Simulation summary

Compound & Case & Functional & Remark & Surface energy relative to the bulk and H2 molecules [J/m²] \\
\hline
silicon-I (110) surface & 9.6 Å film, hydrogen-capped & revTPSS & doubtful: it includes the strain energy of another functional's geometry & 0.090 \\